DFT results

In2SnTe in I-42d, #122 / vdW-DF3-opt2 / formation energy from the elements -0.10 eV atom⁻¹
ZnSn2O5 in Cmcm, #63 / HSE06 hybrid DFT / formation energy from the elements -1.58 eV atom⁻¹
Co2Ir in Cmcm, #63, non-spin-polarized / r²SCAN+rVV10 / formation energy from the elements 0.30 eV atom⁻¹
SnTe in F-43m, no spin / HSEsol / formation energy from the elements 0.10 eV atom⁻¹ [lab value: SnTe (cubic, Fm-3m): formation enthalpy -61.1 kJ/mol]